Calculated properties

Within PBEsol on HSE06 geometries, a substitutional Ag impurity in diamond cubic silicon (Fd3̄m, No. 227) (charge -2, spin 1/2, about C1 symmetry, nucleus: Ag with 4 Si at 2.40 to 2.44 Å, part of the defect, 2.44 Å from the atom with the most spin) is found to have a net spin on the atom (in its Voronoi cell) of 0.140 electrons.
Within r²SCAN, an O atom (bonded to 2 Ga and 1 Zn; 3.67 Å from the defect) at an O vacancy holding one H (charge -1; as H on metal; the missing O was bonded to 1 In, 2 Ga and 1 Zn; nearest metals Ga at 1.8 Å, In at 2.0 Å, In at 2.2 Å, Zn at 2.5 Å and In at 3.2 Å) in amorphous In-Ga-Zn oxide (In:Ga:Zn = 1:2:1) (remark: such values missed their lab check; a learned potential made the glass; the structure isn't a minimum in HSE06; metals trap two of the electrons, and in HSE06 such forms are almost never as stable as charge +1) is found to have a quadrupole coupling C_Q of ¹⁷O of 4.65 MHz and a field-gradient asymmetry η of 0.78.
Within r²SCAN, a Si dangling bond backed by two C and one N near the nitrided SiO₂/4H-SiC(112̄0) interface (0.6 Å into the 4H-SiC from interface 1, total charge +1, reaction: Si-H + H in a bond of the channel → bare Si + H2) (remark: one path at one site in one model; the bonds that change differ from those named; the same calculation in HSE06 missed its lab check) is found to have a forward barrier of 0.78 eV, a reverse barrier of 0.98 eV and a reaction energy (final less initial state) of -0.20 eV.
An O atom (bonded to 3 In and 1 Zn; 3.31 Å from the defect) at interstitial H (charge +1; as a hydroxyl; nearest metals Zn at 2.3 Å, In at 2.4 Å, In at 2.5 Å, Zn at 2.6 Å and In at 3.0 Å) in amorphous InGaZnO_x (In/Ga/Zn molar ratio 5/1/6) was studied in r²SCAN (remark: such values missed their lab check; a learned potential made the glass), where its quadrupole coupling C_Q of ¹⁷O equals -3.59 MHz and its field-gradient asymmetry η equals 0.71.
Within PBEsol on rescaled r2SCAN geometries, a free-standing (101̄0) slab, 0.35 nm thick, of hexagonal VSi₂ (vanadium disilicide) (P6₂22, No. 180) (5 atomic layers, both faces Si-terminated and cut 0.64 Å above the next Si layer) (remark: functionals differ widely on its moments) is found to have a largest atomic magnetic moment of 0.00 μB.
SiH₂⁻ formation through loss of neutral H₂O in DEA to gaseous SiH₂(OH₂) was studied in B2GP-PLYP-D3(BJ)//ωB97X-D3(BJ) (remark: not checked against measurements), where its thermochemical threshold energy at 0 K equals -0.47 eV.
wurtzite Al0.75Sc0.25N with Ga on 16.7% of the cation sites ((0001) film at +1% biaxial strain, one quasi-random Al28Sc12Ga8N48 cell) was studied in LDA (remark: the same calculation in r2SCAN+rVV10 missed its lab check), where its optical permittivity perpendicular to c equals 5.36 and its optical permittivity along c equals 5.61.
Within r2SCAN-D4//ωB97X-D3(BJ), the gas-phase dissociative ionization e⁻ + GeCl3(StBu) → GeCl3⁺ + StBu + 2 e⁻ (remark: not checked against measurements) is found to have a thermochemical threshold energy at 0 K of 11.52 eV.
Within LAK on r2SCAN geometries, a Ga atom (bonded to 5 O at 1.88 to 1.93 Å) in amorphous In-Ga oxide (In:Ga = 1:5) (defect-free, quenched sample 1) (remark: such values missed their lab check; a learned potential made the glass) is found to have a quadrupole coupling C_Q of ⁷¹Ga of -12.3 MHz.
Within LC-ωPBE-D3(BJ)/SMD//B3LYP-D4, H₃PO₄-induced Ti–O bond scission in Ti(OH)₃-OSi(OH)₃ (a cluster representing titanium silicate) in water (3 further explicit waters, etchant at 1 mol/L, a path on which the metal first binds the new group) (remark: this method missed its lab check; the metal has fewer neighbors than in many solids, so may react far more easily than its film; the metal may hold too few waters; ωB97M-V's barriers on metals are below measured ones; forms with a further bridge, which can be much lower, were left out) is found to have a Gibbs energy barrier at 25 °C (largest rise from the reactants or any minimum reached first, even off the path) of 45.8 kJ/mol and a log10 of the Eyring rate per bond in s⁻¹ (25 °C, 1 mol/L of etchant) of 4.8.
Within RPBE//rev-vdW-DF2, the reaction SiO* → O* + Si* on Si-terminated tetragonal MoSi2(112) precovered with 14.5 O per nm² (1.24 nm² cell) (remark: not checked against measurements; the surface itself rearranges; the layer rearranges into a higher form than its reference, and a lower one may exist; the layer has a lower arrangement that the search missed; may include a further rebuilding of the surface) is found to have a reaction energy (each species adsorbed separately) of 1.18 eV.
Within scalar-relativistic CCSD(T), an isolated neutral K–Ge atom pair (lowest electronic state found, relative to the separate atoms) (remark: not checked against measurements) is found to have an interaction energy (0.5 Å apart) of 1158.2 eV, an interaction energy (0.6 Å apart) of 627.1 eV, an interaction energy (0.7 Å apart) of 371.4 eV, an interaction energy (0.8 Å apart) of 237.1 eV, an interaction energy (0.9 Å apart) of 157.7 eV and an interaction energy (1 Å apart) of 106.2 eV.
Within CCSD(T)//PBE0-D3(BJ), the gas-phase reaction GeMe3(NMe2) → GeHMe3 + MeN=CH2 (remark: not checked against measurements) is found to have a reaction enthalpy at 298 K of 103.4 kJ/mol.
Within PBE0-D3(BJ)/SMD//B3LYP-D4, the aqueous Si-Si cleavage reaction between HF and the SiF₃-SiH₃ cluster model of silicon (3 further explicit waters, etchant at 1 mol/L, associative path) (remark: this method missed its lab check; a lower path may exist) is found to have a Gibbs energy barrier at 25 °C (largest rise from the reactants or any minimum reached first) of 106.4 kJ/mol and a log10 of the Eyring rate per bond in s⁻¹ (25 °C, 1 mol/L of etchant) of -5.8.
Na adatom on free-standing monolayer 2H-MoSe₂ was studied in HSE (remark: depends on the cell's size; not checked against measurements), where its formation energy when neutral (from bcc Na) equals 0.12 eV.
Within LAK on r2SCAN geometries, an O atom (bonded to 1 In, 1 Ga and 1 Zn at 1.82 to 2.08 Å) in amorphous In-Ga-Zn oxide (In:Ga:Zn = 3:2:1) (defect-free, quenched sample 1) (remark: such values missed their lab check; a learned potential made the glass) is found to have a quadrupole coupling C_Q of ¹⁷O of 5.53 MHz.
Within harmonic transition-state theory on optB88-vdW//rev-vdW-DF2, the reaction CNC(CH2)NC* → CH2CNC* + CN* on Ru(0001) precovered with 7.9 CH per nm² (1.02 nm² cell) (remark: the same calculation in rev-vdW-DF2 missed its lab check on clean surfaces' barriers; the layer rearranges into a lower form than its reference; the layer has a lower arrangement that the search missed; counts from the reactant's rearranged layer) is found to have a log10 of the forward rate constant in s⁻¹ (200 °C) of 1.4, a log10 of the forward rate constant in s⁻¹ (300 °C) of 3.6, a log10 of the forward rate constant in s⁻¹ (400 °C) of 5.1 and a log10 of the backward rate constant in s⁻¹ (300 °C, per site at unit coverages) of 3.1.
the GeH₂ + H⁻ channel of DEA to gaseous GeH₃ was studied in ωB97M-V//ωB97X-D3(BJ) (remark: not checked against measurements), where its thermochemical threshold energy at 0 K equals 1.60 eV.
Within ωB97X-D3(BJ), gaseous Fe(OH)(Me-amd) (name: (N,N'-dimethylacetamidinato)(hydroxo)iron) is found to have a zero-point energy of 3.919 eV.
Within r2SCAN-D4//ωB97X-D3(BJ), the gas-phase dissociative ionization e⁻ + Co(OMe) → Co⁺ + OCH3 + 2 e⁻ (remark: not checked against measurements; a ground state's spin is unsure) is found to have a thermochemical threshold energy at 0 K of 10.89 eV.
The reaction O-H* + MoO2Cl2 → O-MoO2Cl* + HCl at a full inhibitor layer of acetic acid (bound by AcOH + OH* → C2H3O2* + H2O; 3.4 per nm²), less one molecule per cell, on amorphous SiO2 with 4.1 OH per nm² (1.45 nm² cell, gas at 10 Pa) was studied in transition-state theory on optB88-vdW//r2SCAN+rVV10 (remark: not checked against measurements; one patch of a glass that a learned potential made; the separated products may be too high; the slab has a lower form; with estimated vibrations), where its Arrhenius activation energy of desorption of the gaseous product (400 °C) equals 0.36 eV and its log10 of the rate constant of desorption of the gaseous product in s⁻¹ (400 °C) equals 12.7.
Within CCSD(T)//PBE0-D3(BJ), the gas-phase reaction AsH2(iBu) → AsH3 + Me2C=CH2 (remark: not checked against measurements) is found to have a reaction enthalpy at 298 K of 76.4 kJ/mol.
Within HSE, a Fe-on-Si substitution in beta-silicon nitride (charge -1, spin 5/2, about Cs symmetry, nucleus: Si with 4 N at 1.68 to 1.74 Å, 3.07 Å from the atom with the most spin) is found to have a net spin on the atom (in its Voronoi cell) of 0.013 electrons, a net s spin on the atom (in its PAW sphere) of 0.001 electrons, a net p spin on the atom (in its PAW sphere) of 0.004 electrons and a net d spin on the atom (in its PAW sphere) of 0.005 electrons.
Within r2SCAN-D4//ωB97X-D3(BJ), gaseous GeCl(NH2) (name: amidochlorogermanium) (remark: not checked against measurements) is found to have a vertical ionization energy of 9.80 eV, an adiabatic ionization energy of 9.38 eV, a vertical electron affinity of 0.17 eV, an adiabatic electron affinity of 0.60 eV and an anion vertical detachment energy of 1.41 eV.
Within r²SCAN, Zr-doped Σ7 (321)[1̄11] symmetric tilt grain boundary in bcc Mo (substituting on the most compressed Mo site, one solute atom per 0.93 nm²) (remark: this method missed its lab check) is found to have a segregation energy from a substitutional site in bulk Mo (negative if bound) of 0.37 eV.
gaseous RuH(PF3)3 (name: hydridotris(trifluorophosphine)ruthenium) was studied in ωB97M-V//ωB97X-D3(BJ), where its ground-state spin multiplicity equals 2.
Within CCSD(T)//ωB97X-D3(BJ), the gas-phase ion-pair formation e⁻ + YHCl2 → YHCl⁺ + Cl⁻ + e⁻ (remark: not checked against measurements) is found to have a thermochemical threshold energy at 0 K of 8.27 eV.
The H-H pair (Hᵢ–Hᵢ) in zinc-blende SiGe (an ordered alloy, in its lowest form at each charge) was studied in r²SCAN (remark: not checked against measurements), where its relaxation volume (charge 0) equals 5.5 Å³, its slope of the formation energy with tensile biaxial strain in the (001) plane (charge 0, minimum over orientations) equals -42 meV/%, its slope of the formation energy with tensile biaxial strain in the (001) plane (charge 0, maximum over orientations) equals -35 meV/%, its slope of the formation energy with tensile strain under uniaxial stress along [110] (charge 0, minimum over orientations) equals -20 meV/% and its slope of the formation energy with tensile strain under uniaxial stress along [110] (charge 0, maximum over orientations) equals -17 meV/%.
Within HSE06-D3//r2SCAN+rVV10, B₂H₆ on hydroxylated monoclinic HfO₂(1̄11) with 2.3 terminal and 2.3 bridging OH per nm² (coverage 0.76 per nm², intact) (remark: not checked against measurements; at best metastable, as a reacted form is lower in r2SCAN+rVV10) is found to have an adsorption energy (negative if bound) of -0.60 eV.
A Pd-on-Zr substitution in monoclinic zirconium oxide (P2₁/c, No. 14) (in its lowest form at each charge) was studied in r²SCAN (remark: not checked against measurements), where its relaxation volume (charge -1, Fermi level at the valence band top) equals 4.0 Å³ and its relaxation volume (charge -1, Fermi level at the conduction band bottom) equals 3.8 Å³.
Within r2SCAN+rVV10, a 3-layer stack of GaSe in AbbA CaaC AccA stacking (sites lettered from the bottom, anions in capitals) (remark: not checked against measurements) is found to have an interlayer binding energy (per interface) of 14.97 meV/Å², an electrostatic potential step (vacuum above minus below) of 17.0 mV and an out-of-plane 2D polarization (positive upward) of 0.151 pC/m.
gaseous SeHEt (name: ethylhydridoselenium) was studied in ωB97X-D3(BJ), where its Se-H distance (center to ligand) equals 1.464 Å, its Se-C distance (center to ligand) equals 1.951 Å and its C-Se-H angle equals 95 degrees.